HSE gives Co on Zn's site in wurtzite ZnO [P63mc] (charge +1, spin 2, about Cs symmetry, nucleus: Zn with 4 O at 1.96 to 2.03 Å, 3.23 Å from the atom with the most spin, mean of 2 alike) (remark: the isotropic part lacks core polarization) a ⁶⁷Zn isotropic hyperfine interaction A_iso of -0.39 MHz and a ⁶⁷Zn anisotropic hyperfine constant b (A∥ = a + 2b) of 0.20 MHz. rev-vdW-DF2//r²SCAN+rVV10 gives H2S adsorbed on silicon (100)-(2×1) terminated with one Cl per dimer atom (0.85 intact molecules per nm²) (remark: not checked against measurements) an adsorption energy E_ads (negative = exothermic) of -0.14 eV. r²SCAN-D4//ωB97X-D3(BJ) gives the gas-phase dissociative ionization e⁻ + RuH(CO)2 → Ru(CO)2 + H⁺ + 2 e⁻ (remark: not checked against measurements) a minimum energy thermochemically required for the reaction at 0 K of 16.27 eV. RPBE//r²SCAN+rVV10 gives the reaction aniline → NHPh* + H* (by N-H scission, on the surface's metal atoms) on Ru(0001) surface covered by a quarter monolayer of oxygen on hcp sites in a (2×2) pattern (simulation cell cross-section 1.01 nm²) (remark: r2SCAN+rVV10 missed its lab check on barriers) a ΔE‡ (from the adsorbed state) of 1.47 eV and a TS energy relative to separated reactants of 1.17 eV.